Relaxed structures from a DFT study of the reaction O-H* + O-SiH(NMe2)2* → (O)2SiH(NMe2)* + HNMe2 (later ligand exchange; following O-H* + SiH(NMe2)3 → O-SiH(NMe2)2* + HNMe2; the grafted Si is bonded to one O of the surface) on hydroxylated α-Al2O3(0001), with 15.3 bridging OH per nm²

They can include metastable forms and reference structures, such as a clean host or a free molecule. Learned potentials proposed many of the starting structures, and made any amorphous part.

A slab (Al49C4H33N2O84Si), relaxed in r2SCAN+rVV10 with the first 35 atoms held:
173
Lattice="12.5758 0 0 -6.2879 10.891 0 0 0 22.5" pbc="T T F"
Al 0.001 0 6
Al 8.085 1.556 6
Al 3.594 3.112 6
Al -0.897 4.668 6
Al 7.187 6.224 6
Al 2.696 7.78 6
Al -1.796 9.335 6
O 11.002 0.59 6.137
O 1.299 1.069 6.137
O 3.871 1.453 6.137
O 6.511 2.146 6.137
O 9.383 2.625 6.137
O -0.621 3.009 6.137
O 2.019 3.702 6.137
O 4.892 4.181 6.137
O 7.464 4.565 6.137
O -2.472 5.258 6.137
O 0.401 5.737 6.137
O 2.972 6.121 6.137
O 5.612 6.814 6.137
O -4.091 7.293 6.137
O -1.519 7.677 6.137
O 1.121 8.369 6.137
O 3.994 8.848 6.137
O 6.565 9.233 6.137
O -3.37 9.925 6.137
O -0.498 10.404 6.137
O 2.074 10.789 6.137
Al 5.391 1.038 7.002
Al 0.899 2.594 7.002
Al 8.984 4.149 7.002
Al 4.492 5.705 7.002
Al 0.001 7.261 7.002
Al -4.491 8.817 7.002
Al 3.594 10.373 7.002
Al 2.696 0.519 7.28
Al 10.78 2.075 7.281
Al 6.289 3.631 7.282
Al 1.797 5.187 7.281
Al -2.694 6.743 7.28
Al 5.39 8.299 7.282
Al 0.899 9.855 7.281
O 4.276 0.065 8.279
O 6.79 0.559 8.278
O 9.599 0.933 8.28
O -0.215 1.621 8.28
O 2.299 2.114 8.275
O 5.108 2.488 8.278
O 7.869 3.177 8.282
O 10.382 3.671 8.276
O 0.616 4.046 8.279
O 3.377 4.736 8.285
O 5.89 5.226 8.276
O 8.7 5.601 8.279
O -1.113 6.287 8.279
O 1.401 6.782 8.278
O 4.203 7.153 8.287
O 6.968 7.845 8.279
O -3.094 8.339 8.275
O -0.282 8.711 8.278
O 2.478 9.402 8.279
O 4.992 9.894 8.278
O -4.775 10.269 8.279
Al 3.596 3.109 9.149
Al -0.897 4.666 9.148
Al 7.185 6.221 9.148
Al 0.002 0 9.151
Al 8.087 1.554 9.154
Al 2.691 7.784 9.153
Al -1.797 9.333 9.152
Al 5.391 1.036 9.611
Al 0.899 2.594 9.609
Al 8.982 4.149 9.61
Al 4.483 5.706 9.617
Al -0.001 7.265 9.61
Al -4.493 8.82 9.61
Al 3.592 10.374 9.612
O -1.531 7.893 10.45
O 8.363 0.12 10.465
O 11.188 0.479 10.469
O 1.115 0.966 10.466
O 3.874 1.675 10.462
O 6.698 2.034 10.468
O 9.199 2.522 10.468
O -0.624 3.234 10.453
O 2.211 3.583 10.46
O 4.711 4.075 10.464
O 7.465 4.789 10.465
O -2.286 5.144 10.469
O 0.222 5.644 10.475
O 2.952 6.339 10.493
O 5.797 6.7 10.463
O 8.295 7.188 10.462
O 1.313 8.253 10.466
O 3.808 8.74 10.462
O 6.565 9.458 10.463
O -3.186 9.813 10.467
O -0.686 10.297 10.461
Al 2.701 0.515 11.385
Al 10.783 2.078 11.384
Al 6.294 3.628 11.386
Al 1.799 5.163 11.401
Al -2.702 6.741 11.375
Al 5.394 8.301 11.382
Al 0.898 9.854 11.388
Al 12.557 0.025 11.724
Al 8.067 1.574 11.729
Al 3.58 3.127 11.717
Al -0.906 4.686 11.716
Al 7.162 6.245 11.718
Al 2.676 7.788 11.725
Al -1.808 9.355 11.727
O 0.637 4.213 12.536
H -0.593 6.879 12.526
O 4.234 7.322 12.536
O -0.264 8.895 12.523
O 6.935 0.448 12.598
O 9.612 1.106 12.57
O -0.415 1.551 12.627
O 2.457 1.999 12.615
H 0.337 2.169 12.639
O 5.119 2.657 12.569
O 7.667 3.1 12.63
O -2.03 3.565 12.618
O 3.18 4.652 12.612
O 6.045 5.112 12.615
H 3.923 5.279 12.627
O 8.706 5.772 12.572
O -1.307 6.225 12.617
O 6.769 7.768 12.625
O -2.944 8.224 12.6
H 7.521 8.384 12.641
O 2.285 9.316 12.624
O 5.142 9.783 12.608
H 3.042 9.927 12.644
O -4.767 10.437 12.57
O -2.22 10.877 12.627
H 4.834 0.584 12.652
H 8.421 3.714 12.652
O 1.572 6.7 12.752
H 7.257 0.129 13.443
H 2.878 1.698 13.424
H -1.609 3.261 13.426
H 0.875 4.462 13.45
H 6.458 4.819 13.431
H -2.57 7.973 13.447
H 0.053 8.735 13.433
H 5.528 9.483 13.434
H 9.773 1.369 13.476
H 5.283 2.925 13.472
H 8.844 6.076 13.469
H 4.399 7.484 13.463
H -4.6 10.706 13.473
Si 1.583 6.725 14.38
H -0.93 5.153 14.882
H 2.945 7.017 14.886
H -1.302 7.126 14.938
N 0.592 8.03 15.005
N 1.166 5.181 15.07
H 2.254 9.298 15.222
H 3.204 4.71 15.292
H 2.111 3.33 15.374
H -0.2 3.636 15.404
H -1.3 8.828 15.422
C -0.145 4.728 15.507
C -0.762 7.875 15.516
H 0.693 10.045 15.584
C 2.233 4.382 15.66
C 1.282 9.124 15.68
H -0.35 4.969 16.559
H -0.787 7.583 16.576
H 2.227 4.441 16.757
H 1.42 8.933 16.754

A slab (Al49C4H33N2O84Si), relaxed in r2SCAN+rVV10 with the first 35 atoms held:
173
Lattice="12.5758 0 0 -6.2879 10.891 0 0 0 22.5" pbc="T T F"
Al 0.001 0 6
Al 8.085 1.556 6
Al 3.594 3.112 6
Al -0.897 4.668 6
Al 7.187 6.224 6
Al 2.696 7.78 6
Al -1.796 9.335 6
O 11.002 0.59 6.137
O 1.299 1.069 6.137
O 3.871 1.453 6.137
O 6.511 2.146 6.137
O 9.383 2.625 6.137
O -0.621 3.009 6.137
O 2.019 3.702 6.137
O 4.892 4.181 6.137
O 7.464 4.565 6.137
O -2.472 5.258 6.137
O 0.401 5.737 6.137
O 2.972 6.121 6.137
O 5.612 6.814 6.137
O -4.091 7.293 6.137
O -1.519 7.677 6.137
O 1.121 8.369 6.137
O 3.994 8.848 6.137
O 6.565 9.233 6.137
O -3.37 9.925 6.137
O -0.498 10.404 6.137
O 2.074 10.789 6.137
Al 5.391 1.038 7.002
Al 0.899 2.594 7.002
Al 8.984 4.149 7.002
Al 4.492 5.705 7.002
Al 0.001 7.261 7.002
Al -4.491 8.817 7.002
Al 3.594 10.373 7.002
Al 2.695 0.519 7.28
Al 10.781 2.075 7.28
Al 6.289 3.631 7.28
Al 1.798 5.187 7.282
Al -2.694 6.742 7.28
Al 5.39 8.299 7.282
Al 0.899 9.854 7.279
O 4.277 0.064 8.279
O 6.79 0.559 8.278
O 9.599 0.933 8.279
O -0.215 1.621 8.279
O 2.299 2.115 8.277
O 5.107 2.488 8.278
O 7.869 3.177 8.28
O 10.381 3.672 8.275
O 0.617 4.047 8.279
O 3.376 4.734 8.284
O 5.889 5.226 8.276
O 8.699 5.601 8.278
O -1.112 6.288 8.28
O 1.4 6.784 8.278
O 4.204 7.153 8.285
O 6.969 7.845 8.279
O -3.092 8.338 8.276
O -0.281 8.711 8.279
O 2.476 9.401 8.279
O 4.993 9.895 8.277
O -4.774 10.269 8.278
Al 3.595 3.11 9.15
Al -0.896 4.665 9.149
Al 7.185 6.222 9.149
Al -1.794 9.333 9.147
Al 0.002 0.001 9.152
Al 8.088 1.555 9.15
Al 2.693 7.781 9.152
Al 5.391 1.036 9.609
Al 0.899 2.596 9.613
Al 8.982 4.15 9.609
Al 4.482 5.706 9.617
Al 0 7.259 9.611
Al -4.494 8.819 9.609
Al 3.593 10.374 9.611
O 8.363 0.119 10.465
O 11.187 0.48 10.469
O 1.114 0.967 10.466
O 3.874 1.673 10.462
O 6.699 2.031 10.467
O 9.198 2.521 10.465
O -0.627 3.234 10.45
O 2.21 3.584 10.47
O 4.712 4.074 10.464
O 7.465 4.788 10.462
O -2.286 5.147 10.463
O 0.223 5.644 10.477
O 2.95 6.334 10.486
O 5.798 6.701 10.463
O 8.297 7.188 10.461
O -1.524 7.899 10.459
O 1.305 8.25 10.478
O 3.805 8.743 10.455
O 6.566 9.46 10.462
O -3.186 9.815 10.465
O -0.681 10.298 10.464
Al 2.697 0.518 11.386
Al 10.783 2.079 11.384
Al 6.297 3.629 11.382
Al 1.795 5.162 11.427
Al -2.701 6.739 11.377
Al 5.396 8.304 11.386
Al 0.905 9.849 11.384
Al 12.556 0.028 11.727
Al 8.067 1.572 11.723
Al 3.584 3.122 11.717
Al -0.91 4.69 11.715
Al 7.16 6.247 11.721
Al 2.685 7.783 11.718
Al -1.82 9.356 11.713
O 4.245 7.33 12.518
O 6.944 0.434 12.61
H 4.828 0.596 12.646
O 9.608 1.102 12.569
O -0.419 1.555 12.626
O 2.459 1.999 12.614
H 0.324 2.183 12.648
O 5.127 2.645 12.563
O 7.668 3.095 12.629
O -2.041 3.565 12.609
H 8.425 3.705 12.65
O 0.618 4.222 12.551
O 3.2 4.643 12.625
O 6.047 5.106 12.612
H 3.939 5.276 12.607
O 8.704 5.768 12.565
O -1.321 6.223 12.618
H -0.612 6.886 12.588
O 6.777 7.772 12.625
O -2.947 8.226 12.602
H 7.537 8.378 12.641
O -0.277 8.868 12.555
O 2.277 9.307 12.629
O 5.146 9.785 12.612
O -4.766 10.441 12.569
O -2.214 10.873 12.628
H 3.034 9.918 12.661
O 1.638 6.675 12.761
H 7.336 0.148 13.439
H 2.858 1.704 13.435
H -1.626 3.277 13.426
H 6.464 4.814 13.427
H -2.562 7.949 13.437
H 5.543 9.466 13.426
H 9.776 1.369 13.472
H 5.304 2.9 13.467
H 0.717 4.54 13.482
H 8.866 6.038 13.468
H 4.265 7.54 13.453
H -0.124 9.107 13.469
H -4.603 10.703 13.474
Si 1.609 6.741 14.389
H 0.636 7.772 14.825
H 2.671 4.021 14.924
H 4.201 5.461 14.855
N 0.969 5.236 15.028
H -0.981 5.997 15.202
H 5.164 6.887 15.217
N 3.079 7.213 15.167
H 4.074 9.063 15.409
C 4.225 6.367 15.457
H 1.251 3.253 15.63
C 1.819 4.189 15.581
H 2.318 9.127 15.566
H -0.787 4.318 15.71
C -0.314 5.308 15.718
C 3.195 8.52 15.787
H 4.268 6.089 16.52
H 2.174 4.422 16.595
H -0.214 5.619 16.768
H 3.299 8.441 16.878

A slab (Al49C4H33N2O84Si), relaxed in r2SCAN+rVV10 with the first 35 atoms held:
173
Lattice="12.5758 0 0 -6.2879 10.891 0 0 0 22.5" pbc="T T F"
Al 0.001 0 6
Al 8.085 1.556 6
Al 3.594 3.112 6
Al -0.897 4.668 6
Al 7.187 6.224 6
Al 2.696 7.78 6
Al -1.796 9.335 6
O 11.002 0.59 6.137
O 1.299 1.069 6.137
O 3.871 1.453 6.137
O 6.511 2.146 6.137
O 9.383 2.625 6.137
O -0.621 3.009 6.137
O 2.019 3.702 6.137
O 4.892 4.181 6.137
O 7.464 4.565 6.137
O -2.472 5.258 6.137
O 0.401 5.737 6.137
O 2.972 6.121 6.137
O 5.612 6.814 6.137
O -4.091 7.293 6.137
O -1.519 7.677 6.137
O 1.121 8.369 6.137
O 3.994 8.848 6.137
O 6.565 9.233 6.137
O -3.37 9.925 6.137
O -0.498 10.404 6.137
O 2.074 10.789 6.137
Al 5.391 1.038 7.002
Al 0.899 2.594 7.002
Al 8.984 4.149 7.002
Al 4.492 5.705 7.002
Al 0.001 7.261 7.002
Al -4.491 8.817 7.002
Al 3.594 10.373 7.002
Al 2.696 0.519 7.28
Al 10.78 2.075 7.281
Al 6.289 3.631 7.281
Al 1.797 5.188 7.281
Al -2.694 6.743 7.28
Al 5.391 8.299 7.281
Al 0.899 9.855 7.281
O 4.275 0.065 8.279
O 6.79 0.559 8.279
O 9.598 0.933 8.281
O -0.216 1.623 8.281
O 2.298 2.116 8.277
O 5.107 2.489 8.278
O 7.87 3.176 8.281
O 10.382 3.67 8.277
O 0.616 4.047 8.281
O 3.376 4.735 8.284
O 5.89 5.225 8.274
O 8.7 5.6 8.278
O -1.111 6.286 8.28
O 1.399 6.783 8.278
O 4.204 7.154 8.284
O 6.97 7.845 8.277
O -3.094 8.34 8.274
O -0.281 8.711 8.278
O 2.478 9.403 8.279
O 4.993 9.895 8.277
O -4.775 10.269 8.278
Al 3.596 3.11 9.149
Al -0.897 4.666 9.147
Al 7.185 6.221 9.146
Al 2.691 7.783 9.149
Al 0.002 0 9.151
Al 8.085 1.553 9.155
Al -1.795 9.333 9.153
Al 5.39 1.034 9.612
Al 0.899 2.595 9.611
Al 8.981 4.147 9.609
Al 4.484 5.708 9.615
Al 0.001 7.267 9.613
Al -4.491 8.819 9.607
Al 3.591 10.375 9.612
O -1.533 7.892 10.445
O 8.362 0.118 10.471
O 11.187 0.479 10.469
O 1.113 0.966 10.466
O 3.871 1.677 10.463
O 6.697 2.034 10.467
O 9.2 2.521 10.47
O -0.621 3.236 10.461
O 2.206 3.587 10.467
O 4.708 4.078 10.465
O 7.466 4.786 10.464
O -2.286 5.143 10.464
O 0.225 5.645 10.485
O 2.948 6.338 10.48
O 5.805 6.699 10.454
O 8.297 7.188 10.46
O 1.315 8.257 10.47
O 3.81 8.742 10.457
O 6.567 9.459 10.46
O -3.188 9.812 10.467
O -0.687 10.296 10.463
Al 2.698 0.516 11.385
Al 10.784 2.076 11.387
Al 6.292 3.628 11.383
Al 1.806 5.174 11.406
Al -2.701 6.742 11.37
Al 5.403 8.301 11.378
Al 0.893 9.851 11.403
Al 12.555 0.021 11.725
Al 8.067 1.573 11.73
Al 3.576 3.125 11.717
Al -0.916 4.689 11.715
Al 7.165 6.244 11.715
Al 2.692 7.797 11.715
Al -1.814 9.355 11.728
H -0.591 6.867 12.536
O 4.252 7.312 12.49
O -0.275 8.907 12.529
O 6.927 0.454 12.591
H 4.829 0.586 12.649
O 9.611 1.105 12.575
O -0.416 1.547 12.627
O 2.446 2.002 12.611
H 0.346 2.151 12.642
O 5.116 2.662 12.571
O 7.667 3.1 12.63
O -2.032 3.563 12.618
H 8.421 3.714 12.647
O 0.629 4.232 12.556
O 3.173 4.647 12.621
O 6.05 5.112 12.62
H 3.918 5.27 12.634
O 8.709 5.767 12.565
O -1.313 6.223 12.609
O 6.776 7.767 12.624
O -2.942 8.219 12.607
H 7.532 8.378 12.646
O 2.294 9.316 12.639
O 5.141 9.78 12.602
H 3.044 9.937 12.642
O -4.768 10.436 12.568
O -2.226 10.88 12.625
O 1.618 6.725 12.761
H 2.853 1.705 13.429
H -1.62 3.265 13.433
H 6.485 4.803 13.419
H 4.395 7.328 13.434
H -2.551 7.942 13.438
H -0.025 8.64 13.44
H 5.509 9.461 13.429
H 7.192 0.152 13.46
H 9.768 1.378 13.478
H 5.271 2.943 13.472
H 0.809 4.442 13.475
H 8.86 6.06 13.464
H -4.604 10.699 13.473
Si 1.623 6.75 14.389
H 1.094 5.447 14.873
H 3.544 8.945 14.923
N 0.466 7.94 14.975
H -1.084 6.517 15.06
H 1.664 9.66 15.062
H 4.807 5.593 15.203
N 3.143 6.894 15.191
H 4.958 7.954 15.288
H 3.242 4.806 15.412
C 3.889 8.097 15.512
C -0.743 7.402 15.596
H -1.539 8.157 15.555
C 0.868 9.179 15.628
C 3.815 5.696 15.668
H 0.013 9.865 15.657
H 3.824 8.354 16.578
H -0.593 7.144 16.655
H 1.209 9.026 16.662
H 3.954 5.727 16.757

A slab (Al49C4H33N2O84Si), relaxed in r2SCAN+rVV10 with the first 35 atoms held:
173
Lattice="12.5758 0 0 -6.2879 10.891 0 0 0 22.5" pbc="T T F"
Al 0.001 0 6
Al 8.085 1.556 6
Al 3.594 3.112 6
Al -0.897 4.668 6
Al 7.187 6.224 6
Al 2.696 7.78 6
Al -1.796 9.335 6
O 11.002 0.59 6.137
O 1.299 1.069 6.137
O 3.871 1.453 6.137
O 6.511 2.146 6.137
O 9.383 2.625 6.137
O -0.621 3.009 6.137
O 2.019 3.702 6.137
O 4.892 4.181 6.137
O 7.464 4.565 6.137
O -2.472 5.258 6.137
O 0.401 5.737 6.137
O 2.972 6.121 6.137
O 5.612 6.814 6.137
O -4.091 7.293 6.137
O -1.519 7.677 6.137
O 1.121 8.369 6.137
O 3.994 8.848 6.137
O 6.565 9.233 6.137
O -3.37 9.925 6.137
O -0.498 10.404 6.137
O 2.074 10.788 6.137
Al 5.39 1.038 7.002
Al 0.899 2.594 7.002
Al 8.984 4.149 7.002
Al 4.492 5.705 7.002
Al 0.001 7.261 7.002
Al -4.49 8.817 7.002
Al 3.594 10.373 7.002
Al 2.695 0.519 7.28
Al 10.781 2.075 7.281
Al 6.289 3.631 7.281
Al 1.797 5.187 7.282
Al -2.695 6.742 7.28
Al 5.39 8.299 7.282
Al 0.899 9.854 7.28
O 4.276 0.065 8.279
O 6.79 0.559 8.278
O 9.598 0.933 8.279
O -0.215 1.621 8.279
O 2.299 2.115 8.278
O 5.107 2.488 8.279
O 7.869 3.177 8.28
O 10.382 3.672 8.275
O 0.617 4.047 8.28
O 3.376 4.734 8.284
O 5.889 5.226 8.276
O 8.699 5.601 8.278
O -1.112 6.288 8.281
O 1.4 6.784 8.279
O 4.204 7.153 8.285
O 6.969 7.846 8.279
O -3.092 8.338 8.277
O -0.281 8.712 8.28
O 2.476 9.401 8.279
O 4.993 9.895 8.277
O -4.774 10.269 8.279
Al -0.896 4.665 9.149
Al 7.184 6.222 9.15
Al -1.794 9.333 9.147
Al 0.002 0 9.153
Al 8.088 1.555 9.151
Al 3.595 3.11 9.15
Al 2.693 7.781 9.151
Al 5.391 1.036 9.61
Al 0.898 2.596 9.613
Al 8.982 4.15 9.609
Al 4.482 5.706 9.617
Al 0 7.26 9.611
Al -4.495 8.819 9.61
Al 3.594 10.373 9.611
O 8.363 0.119 10.465
O 11.187 0.48 10.469
O 1.114 0.967 10.467
O 3.873 1.673 10.462
O 6.699 2.031 10.467
O 9.198 2.521 10.465
O -0.626 3.234 10.451
O 2.208 3.584 10.472
O 4.711 4.074 10.464
O 7.465 4.788 10.462
O -2.286 5.147 10.463
O 0.223 5.645 10.477
O 2.948 6.333 10.485
O 5.798 6.7 10.463
O 8.297 7.189 10.462
O -1.523 7.9 10.459
O 1.305 8.251 10.478
O 3.805 8.742 10.454
O 6.565 9.46 10.463
O -3.186 9.814 10.466
O -0.681 10.298 10.464
Al 2.697 0.518 11.387
Al 10.782 2.079 11.384
Al 6.297 3.629 11.382
Al 1.795 5.163 11.427
Al -2.701 6.739 11.377
Al 5.396 8.304 11.39
Al 0.905 9.849 11.384
Al 12.556 0.027 11.727
Al 8.067 1.572 11.723
Al 3.584 3.122 11.717
Al -0.912 4.691 11.714
Al 7.16 6.247 11.721
Al 2.686 7.783 11.717
Al -1.82 9.356 11.714
O 4.245 7.33 12.516
O 6.944 0.434 12.611
H 4.828 0.596 12.646
O 9.608 1.102 12.569
O -0.419 1.555 12.626
O 2.459 1.999 12.614
H 0.326 2.181 12.65
O 5.126 2.645 12.563
O 7.667 3.094 12.629
O -2.042 3.564 12.609
O 0.615 4.227 12.557
O 3.2 4.644 12.623
O 6.046 5.106 12.611
H 3.939 5.277 12.604
O 8.704 5.767 12.564
O -1.322 6.223 12.618
H -0.612 6.884 12.59
O 6.777 7.772 12.625
O -2.946 8.225 12.602
H 7.537 8.378 12.642
O -0.277 8.868 12.556
O 2.278 9.308 12.629
O 5.143 9.786 12.611
O -4.766 10.441 12.569
O -2.214 10.873 12.628
H 8.423 3.705 12.65
H 3.037 9.917 12.659
O 1.641 6.676 12.763
H 7.339 0.147 13.438
H 2.859 1.701 13.435
H -1.626 3.275 13.425
H 6.457 4.817 13.429
H -2.561 7.947 13.436
H 5.53 9.467 13.43
H 9.776 1.37 13.472
H 5.305 2.897 13.468
H 0.696 4.565 13.48
H 8.869 6.034 13.468
H 4.244 7.524 13.457
H -0.123 9.111 13.469
H -4.603 10.701 13.475
Si 1.622 6.748 14.391
H 4.178 5.402 14.84
H 0.677 7.803 14.83
H 2.604 3.991 14.876
N 0.95 5.265 15.04
N 3.118 7.192 15.143
H -0.95 6.127 15.297
H 5.183 6.785 15.252
C 1.764 4.167 15.546
C 4.22 6.297 15.458
H 2.422 9.13 15.545
H 1.162 3.251 15.565
H 4.179 8.967 15.551
H -0.86 4.405 15.664
C -0.323 5.358 15.745
C 3.239 8.467 15.826
H 4.22 6.001 16.516
H 2.133 4.349 16.565
H -0.195 5.576 16.815
H 3.238 8.35 16.919

A slab (Al49C4H33N2O84Si), relaxed in r2SCAN+rVV10 with the first 35 atoms held:
173
Lattice="12.5758 0 0 -6.2879 10.891 0 0 0 22.5" pbc="T T F"
Al 0.001 0 6
Al 8.085 1.556 6
Al 3.594 3.112 6
Al -0.897 4.668 6
Al 7.187 6.224 6
Al 2.696 7.78 6
Al -1.796 9.335 6
O 11.002 0.59 6.137
O 1.299 1.069 6.137
O 3.871 1.453 6.137
O 6.511 2.146 6.137
O 9.383 2.625 6.137
O -0.621 3.009 6.137
O 2.019 3.702 6.137
O 4.892 4.181 6.137
O 7.464 4.565 6.137
O -2.472 5.258 6.137
O 0.401 5.737 6.137
O 2.972 6.121 6.137
O 5.612 6.814 6.137
O -4.091 7.293 6.137
O -1.519 7.677 6.137
O 1.121 8.369 6.137
O 3.994 8.848 6.137
O 6.565 9.233 6.137
O -3.37 9.925 6.137
O -0.498 10.404 6.137
O 2.074 10.789 6.137
Al 5.391 1.038 7.002
Al 0.899 2.594 7.002
Al 8.984 4.149 7.002
Al 4.492 5.705 7.002
Al 0.001 7.261 7.002
Al -4.49 8.817 7.002
Al 3.594 10.373 7.002
Al 2.696 0.519 7.28
Al 10.779 2.076 7.281
Al 6.29 3.63 7.28
Al 1.797 5.186 7.281
Al -2.693 6.742 7.281
Al 5.389 8.298 7.281
Al 0.899 9.854 7.281
O 4.276 0.063 8.28
O 6.792 0.557 8.278
O 9.596 0.932 8.276
O -0.215 1.623 8.277
O 2.3 2.115 8.275
O 5.108 2.487 8.276
O 7.868 3.18 8.278
O 10.382 3.673 8.277
O 0.617 4.045 8.277
O 3.378 4.733 8.281
O 5.889 5.232 8.281
O 8.7 5.604 8.277
O -1.113 6.289 8.281
O 1.401 6.78 8.279
O 4.206 7.157 8.282
O 6.966 7.846 8.284
O -3.095 8.338 8.278
O -0.283 8.711 8.278
O 2.481 9.398 8.283
O 4.989 9.892 8.283
O -4.777 10.267 8.279
Al -0.001 0.005 9.148
Al 3.597 3.108 9.148
Al 7.19 6.224 9.149
Al 2.693 7.776 9.15
Al -1.796 9.331 9.148
Al 8.087 1.558 9.155
Al -0.895 4.667 9.156
Al 5.394 1.035 9.609
Al 0.898 2.597 9.609
Al 8.982 4.155 9.612
Al 4.491 5.702 9.613
Al -0.005 7.255 9.612
Al -4.5 8.821 9.612
Al 3.594 10.375 9.61
O 8.368 0.108 10.468
O 11.185 0.497 10.457
O 1.121 0.963 10.457
O 3.872 1.667 10.459
O 6.704 2.022 10.463
O 9.194 2.523 10.458
O -0.617 3.242 10.459
O 2.208 3.582 10.467
O 4.711 4.066 10.458
O 7.458 4.799 10.454
O -2.288 5.154 10.466
O 0.217 5.629 10.467
O 2.98 6.333 10.478
O 5.771 6.715 10.491
O 8.289 7.193 10.468
O -1.522 7.899 10.465
O 1.301 8.25 10.463
O 3.795 8.731 10.486
O 6.557 9.464 10.467
O -3.188 9.81 10.467
O -0.683 10.297 10.465
Al 2.699 0.509 11.386
Al 10.782 2.109 11.391
Al 6.303 3.618 11.372
Al 1.8 5.166 11.401
Al -2.697 6.741 11.391
Al 5.374 8.327 11.398
Al 0.898 9.849 11.38
Al -0.009 0.045 11.711
Al 8.095 1.564 11.735
Al 3.581 3.109 11.715
Al -0.911 4.697 11.734
Al 7.155 6.257 11.716
Al 2.651 7.751 11.719
Al -1.818 9.35 11.718
O 6.964 0.435 12.615
H 4.819 0.602 12.64
O 9.634 1.222 12.632
O -0.404 1.563 12.607
O 2.452 1.984 12.604
H 0.336 2.192 12.646
O 5.127 2.637 12.553
O 7.663 3.099 12.606
O -2.064 3.59 12.577
H 8.426 3.699 12.646
O 0.627 4.197 12.575
O 3.192 4.626 12.624
O 6.022 5.11 12.578
H 3.98 5.191 12.609
O 8.689 5.785 12.569
O -1.319 6.219 12.633
O 1.542 6.628 12.596
O 6.727 7.783 12.623
O -2.946 8.226 12.612
O -0.277 8.883 12.577
O 2.258 9.288 12.628
H 3.098 9.763 12.569
O 5.068 9.863 12.553
O -4.777 10.424 12.567
O -2.215 10.87 12.627
H -0.566 6.833 12.655
O 4.163 7.432 12.741
H 7.465 8.415 12.672
H 10.074 0.389 12.829
H 7.37 0.182 13.447
H 2.837 1.706 13.438
H -1.829 3.223 13.431
H 6.381 4.84 13.426
H -2.548 7.937 13.437
H 5.321 2.858 13.463
H 0.789 4.487 13.473
H 8.869 6.011 13.48
H 1.959 6.429 13.457
H -0.157 9.206 13.47
H 5.251 9.528 13.462
H -4.626 10.688 13.474
Si 4.373 7.304 14.354
H 5.347 6.266 14.729
H 1.721 8.494 14.807
H 3.26 9.953 14.95
N 5.005 8.781 15.046
N 2.88 6.771 15.088
H 6.919 7.955 15.276
H 0.838 7.107 15.44
H 4.717 10.831 15.402
H 3.665 4.868 15.515
C 1.791 7.65 15.492
H 6.834 9.704 15.513
C 4.181 9.882 15.527
C 6.309 8.755 15.692
H 1.93 5.029 15.78
C 2.894 5.546 15.875
H 1.91 8.02 16.52
H 3.921 9.777 16.589
H 6.234 8.621 16.78
H 3.06 5.736 16.945
